Q: What does PBEsol give for Al2LiAgO4 (P-6m2)?
A: The electron effective mass is 0.53 electron masses.

Q: What does TASK give for InAs7O12 (P1) (remark: doubtful)?
A: The electron effective mass is 1.69 electron masses.

Task: estimate the LDA result for beta-O (-2% (0001) biaxial strain).
Answer: electron effective mass 2.43 electron masses

Task: estimate the LDA result for orthorhombic Co2ClI5 (No. 38) (remark: doubtful: the gap is so narrow that the bands may be inverted).
Answer: electron effective mass 0.65 electron masses

Task: estimate the r2SCAN+D3(BJ) result for orthorhombic C5H5BrClN (No. 29).
Answer: electron effective mass 3.51 electron masses

Task: estimate the vdW-DF result for rhombohedral cadmium zinc selenide CdZn6Se7 (No. 160).
Answer: electron effective mass 0.11 electron masses

Task: estimate the r2SCAN+D3(BJ) result for monoclinic BiCdO2F (No. 11).
Answer: electron effective mass 0.85 electron masses

Task: estimate the rev-vdW-DF2 result for SeO2 (Pmc21) (remark: doubtful: it relaxed to a cell whose proportions differ from the given one's by over 8%).
Answer: electron effective mass 0.94 electron masses